Calculated properties

crystal	case	theory	remark	result
the reaction SiHF3* → SiF3* + H* on Si-terminated tetragonal MoSi2(112)	-	optB88-vdW//rev-vdW-DF2	not checked against measurements	surface reaction energy ΔE, each adsorbate in its own cell -1.00 eV
amorphous SiO2 surface with an OH density of 4.1 nm⁻²	reaction [C4H7O2]* + HfCl4 → Cl* + [C4H7O2]HfCl3 at a full inhibitor layer of butanoic acid (bound by nPrCOOH + OH* → C4H7O2* + H2O; 3.4 per nm²), cell footprint 1.45 nm²	HSE06-D3(BJ)//r²SCAN+rVV10	not checked against measurements; one patch of a glass that a learned potential made; the slab has a lower form	final-state energy with products adsorbed, relative to reactants at infinite separation -1.27 eV
reaction Zr(N(CH3)2)4* → Zr(CH3NCH2)(N(CH3)2)3* + H* on Si-terminated ZrSi2(021) (axes c < a < b)	-	optB88-vdW//rev-vdW-DF2	this method puts whole depositions too far uphill	surface reaction energy ΔE, each adsorbate in its own cell -0.71 eV
pristine Mo(110)	reaction Mo(CO)6 → Mo(CO)5* + CO* at a full inhibitor layer of trimethoxy(propyl)silane (bound by Si(nPr)(OMe)3 → SiC5H13O2* + CH2O* + ½ H2; 2.0 per nm²), less one molecule per cell,, cell footprint 1.54 nm²	optB88-vdW//r²SCAN+rVV10	not checked against measurements; the inhibitors move aside, over an unknown barrier	final-state energy with products adsorbed, relative to reactants at infinite separation -5.14 eV
the reaction HF* → F* + H* on Al/Ni-terminated NiAl(110)	-	RPBE//rev-vdW-DF2	not checked against measurements	surface reaction energy ΔE, each adsorbate in its own cell -0.93 eV
surface reaction CH3NCH2* → CH3NCH* + H* on the Al-terminated γ-TiAl(110) surface	-	r²SCAN+rVV10//rev-vdW-DF2	not checked against measurements; the slab's lower magnetic state isn't used	surface reaction energy ΔE, each adsorbate in its own cell -0.45 eV
decomposition of surface-bound CO to atomic C and O on the silicon-terminated (10-12) facet of TaSi2	-	optB88-vdW//rev-vdW-DF2	not checked against measurements; the surface itself rearranges	surface reaction energy ΔE, each adsorbate in its own cell -1.10 eV
formation of Mo(NH2)Cl* and HCl* from Mo(NH2)Cl2* and H* on the (001) facet of β-Mo2N terminated by both molybdenum and nitrogen	-	rev-vdW-DF2	this method puts whole depositions too far uphill; the program warned about an electronic state	surface reaction energy ΔE, each adsorbate in its own cell 1.78 eV